Simulation summary

harmonic transition-state theory on rev-vdW-DF2 predicts that the reaction (EtCp)* + O* → cyclo[C(CH2CH2)CHCHCHCH]* + OH* on Ru(10-11) (remark: this method missed its lab check on barriers) has a log10 of the site-normalized forward rate constant in s⁻¹ at unit coverages, 200 °C of -1.7, a log10 of the site-normalized forward rate constant in s⁻¹ at unit coverages, 300 °C of 0.8, a log10 of the site-normalized forward rate constant in s⁻¹ at unit coverages, 400 °C of 2.6 and a log10(k_rev/s⁻¹) at 300 °C, per site at unit coverages of 3.3.
DD-PBE0 on HSE06 geometries gives the Pt_{Si} defect in beta-Si3N4 (charge +1, spin 1/2, about Cs symmetry, nucleus: Si with 4 N at 1.72 to 1.75 Å, 2.98 Å from the atom with the most spin, mean of 2 alike) a site spin magnetisation (Voronoi-cell integration) of 0.003 electrons.
PBE0-D3(BJ)/SMD//B3LYP-D4 gives Ge–H bond rupture by F⁻(aq) in the Ge model cluster GeH(GeH3)(OH)–H (3 additional explicit water molecules, 1 M etchant, associative mechanism) (remark: this method missed its lab check) a ΔG of the reactant complex vs. separated reactants (25 °C) of 26.0 kJ/mol, a Gibbs free energy of the first transition state (Ge-F bond formation) relative to the separated reactants at 25 °C of 109.7 kJ/mol, a Gibbs free energy of the first intermediate (adduct) relative to the separated reactants at 25 °C of 64.8 kJ/mol, a ΔG of the second intermediate vs. separated reactants (bond broken, new group bound to the center, 25 °C) of 137.9 kJ/mol and a free energy of the product complex with respect to the isolated reactants at 25 °C of 39.2 kJ/mol.
rev-vdW-DF2 predicts that the band of the scissor of SiH2 bonded to two O (one mode per cell) at the reacting site after the step O-SiH3* + H2O → O-SiH2(OH)* + H2 (earlier: SiH3(NiPr2) binds at O-H and loses NiPr2 as HNiPr2) on α-cristobalite SiO2(101) with 4.9 single silanols per nm² (1.6 nm² cell) (remark: not checked against measurements; the product may have lower forms) has an integrated IR absorption intensity per cell, polarised along the surface normal of 51 km/mol.
ωB97M-V//r²SCAN+rVV10 gives the reaction SiMe3(NMe2) → SiMe3* + NMe2* (dissociative adsorption) on bare rutile TiO2(110) (1.15 nm² cell) (remark: not checked against measurements; sensitive to the slab's thickness) a precursor-state adsorption energy before reaction (negative = bound) of -1.27 eV and an E_rxn (product vs. separated reactants) of -2.16 eV.
RPBE//rev-vdW-DF2 gives dissociation of adsorbed AlHCl into AlCl* and H* on Al-terminated θ-CuAl2(001) (remark: this method puts whole depositions too far uphill) a reaction energy E_rxn, non-interacting separate adsorbates of 0.44 eV.
r2SCAN predicts that an O atom (bonded to 2 In, 1 Ga and 1 Zn; 2.84 Å from the defect) at an O vacancy (charge 0; the missing O was bonded to 2 Ga and 1 Zn; nearest metals Ga at 2.1 Å, Ga at 2.4 Å, Zn at 2.6 Å, In at 3.6 Å and In at 3.6 Å) in low-density a-InGaZnO4 (ρ = 4.75 g/cm³) (remark: such values missed their lab check; a learned potential made the glass) has a NQCC C_Q for ¹⁷O of 4.54 MHz and an EFG asymmetry parameter η of 0.04.
RPBE gives the fcc Ir(111) / 11 atomic planes of N-terminated rock-salt TiN(111) / fcc Ir(111) junction (listed from the bottom up, matched at 16:13:16 surface cells, strained by up to 0.5%, each crystal's close-packed rows turned from the last one's by 14° then 14°, the two leads aligned) (remark: the same calculation in r2SCAN missed its lab check; an idealized interface; a lower structure may exist) an adhesion strength as work of adhesion, TiN to overlying Ir of 1.17 J/m².
LAK on r²SCAN geometries gives a Zn atom (bonded to 4 O; 3.08 Å from the defect) at an O vacancy holding two H (charge 0; as two H on metals; the missing O was bonded to 3 In; nearest metals In at 2.0 Å, In at 2.3 Å, In at 2.8 Å, Zn at 3.5 Å and Zn at 3.6 Å) in amorphous indium zinc oxide with an atomic In:Zn ratio of 1:5 (remark: such values missed their lab check; a learned potential made the glass) a ⁶⁷Zn NQCC (C_Q) of 28.4 MHz.
B2GP-PLYP-D3(BJ)//ωB97X-D3(BJ) predicts that gaseous InMe3(py) (name: trimethyl(pyridine)indium) (remark: not checked against measurements) has an IP_vert of 8.07 eV, an adiabatic ionisation energy of 7.05 eV, an EA_vert of -0.02 eV, an adiabatic electron affinity EA_ad of 0.45 eV and an anion vertical electron detachment energy (VEDE) of 0.68 eV.
scalar-relativistic r²SCAN predicts that a pair of neutral Ge and Y atoms in vacuum (lowest state found, head-on (180° c.m. scattering), c.m. energies) (remark: not checked against measurements) has a r_min(E = 1000 eV) of 0.614 Å and a r_min(E = 3000 eV) of 0.4326 Å.
r²SCAN+rVV10 predicts that the reaction [C2H3O2]* + WCl5 → Cl* + [C2H3O2]WCl4* at a full inhibitor layer of acetic acid (bound by AcOH → C2H3O2* + ½ H2; 5.6 per nm²) on bare TiN(100) (1.78 nm² cell) (remark: not checked against measurements; an unconfirmed saddle; the adsorbed precursor is ionized, so this holds only at about one per cell) has a ΔE‡ (from the adsorbed state) of 0.74 eV.
HSE06 gives interstitial H near the interface of nitrided SiO2 on the polar faces of 4H-SiC (1.1 Å into the amorphous SiO2 from interface 1, the Si face, (0001), of 4H-SiC against nitrided SiO2, bonded to 1 C at charge +2, bonded to 1 Si at charge -1) (remark: one site in one model; this method missed its lab check; includes rebonding) a vertical 0 → -1 trap level referenced to the VBM of 4H-SiC of 3.39 eV, a Franck-Condon shift in the final state of the 0 → -1 charge transition of 1.23 eV and a ΔQ between the relaxed geometries of charge states 0 and -1 of 8.9 amu^½ Å.
rev-vdW-DF2 gives Co(CH3CH(CH2)CH3)Cl adsorbed on Al/Co-terminated CoAl(110) (remark: this method missed its lab check; the program warned about an electronic state) a formation energy relative to Co(s), CH4(g), HCl(g) and H2(g) of 1.79 eV.
r2SCAN predicts that interstitial H in amorphous In-Ga-Zn-O with an In:Ga:Zn atomic ratio of 2:1:3 (charge state -1, H bonded to two Zn atoms (1.65 and 1.73 Å), closest O 2.20 Å away from H) (remark: a learned potential made the glass; this method's wavenumbers just missed their lab check) has a maximum harmonic vibrational wavenumber of H of 1556 cm^-1 and a Bader charge of the hydrogen atom of -0.42 e.
PBE0-D3(BJ) gives the gas-phase reaction ZrCl4(SMe2) → ZrCl4 + Me2S a r(Zr-S), leaving ligand, reactant geometry of 2.805 Å, a total Mayer-Wiberg bond order to the leaving ligand of 0.35, a relaxed force constant of the breaking bond of 57 N/m, a Bader fragment charge of the leaving ligand before dissociation of 0.10 e and a vertical electronic dissociation energy (unrelaxed fragments) of 108 kJ/mol.
optB88-vdW on rev-vdW-DF2 geometries gives an ordered monolayer of the thiol C8H18S (R-SH → RS* + H*, R = octyl, H* on a surface anion) on clean (001) surface of monoclinic WO3 (packing density 1.84 molecules/nm², 1 per supercell) (remark: not checked against measurements; protons moved, so the layer isn't quite the equation's product) an energy change per molecule on reaction of the gas with the uncoated surface (negative if energy is released) of -1.80 eV.
r²SCAN ΔSCF gives a Si atom (bonded to 3 O at 1.66 to 1.67 Å and 1 Mo at 2.62 Å; 2.1 Å into the amorphous SiO2 from the electrode's outer plane) in a stack of amorphous SiO2 sandwiched between Mo(110) electrodes with 1.8 additional O atoms/nm² (remark: atoms' shifts narrowly missed their lab check; one small model of the interface; the stack has a lower, rebuilt form; the shift's zero is unsure by a few tenths of an eV; the frozen core made Si's shifts 12% too large in test molecules) a Si 2p XPS chemical shift referenced to the average binding energy of amorphous SiO2 sites 3 to 5.5 Å from the metal of -2.12 eV.
DLPNO-CCSD(T)/CBS//B3LYP-D4 plus ωB97M-V/SMD solvation gives the aqueous cleavage of the Si-C bond of Si(OH)3-CH=CH2 (a cluster model of a low-k film, as made or after a plasma) by F⁻ (3 additional explicit water molecules, 1 M etchant, associative mechanism) (remark: this method missed its lab check) a Δ‡G at 25 °C (greatest increase from the reactants or any preceding local minimum) of 145.4 kJ/mol and a log10 of the Eyring rate constant per bond (s⁻¹) at 25 °C and 1 M etchant of -12.7.
HSE06-D3(BJ)//r²SCAN+rVV10 gives the etch step *AsH2 + *AsH → *As + AsH3(g) (AsH3 forming from AsH2 and a neighbouring AsH; once the site has reacted with 3 HF) on In0.5Ga0.5As (110) surface, no adsorbates (1.46 nm² supercell) (remark: not checked against measurements; a higher saddle may lie on the way; the alloy is an ordered stand-in; the initial surface may have a lower form; the saddle covers only a later part of the step) an E_act of 0.93 eV.
ωB97M-V/SMD//B3LYP-D4 predicts that the aqueous-phase hydrolysis of the Si-O linkage by water in the Si(OSiH3)3-OH cluster representing SiO2 (associative mechanism, in pure water, 3 extra water molecules treated explicitly) (remark: this method missed its lab check) has an electronic energy of the pre-reaction complex with respect to the separated reactants of -35.6 kJ/mol, a ΔE_elec of TS1 (Si-O formation) vs. separated reactants of -7.6 kJ/mol, a ΔEel (separated reactants → INT1 adduct) of -11.1 kJ/mol, a ΔE(TS2, H transfer) relative to separated reactants of 18.0 kJ/mol, a ΔEel(separated reactants → adduct IM2) of 13.8 kJ/mol and a relative electronic energy of TS3 (H transfer, separated reactants set to zero) of 19.2 kJ/mol.
r2SCAN predicts that InP (space group F-43m, no. 216) (under [110] uniaxial tensile stress) (remark: this method missed its lab check) has an ideal tensile strength (first maximum of the true stress) of 11.5 GPa and an ideal strength to Young's modulus ratio of 0.125.
transition-state theory on rev-vdW-DF2//r²SCAN+rVV10 gives HfCl4 adsorbed on a full inhibitor layer of benzenethiol (bound by PhSH + OH* → C6H5S* + H2O; 4.2 per nm²), less one molecule per cell, on amorphous HfO2 with 6.7 OH/nm² (surface cell area 1.19 nm²) (remark: not checked against measurements; one patch of a glass that a learned potential made; with estimated vibrations) an activation energy for molecular desorption from the Arrhenius equation at 250 °C of 0.88 eV, a log10 of the molecular desorption rate constant in s⁻¹ at 150 °C of 8.1, a log10 of the molecular desorption rate constant in s⁻¹ at 250 °C of 10.1 and a log10 of the molecular desorption rate constant in s⁻¹ at 350 °C of 11.5.
ωB97X-D3(BJ) gives gaseous ZnCp (name: (cyclopentadienyl)zinc) a zero-point energy correction of 2.267 eV.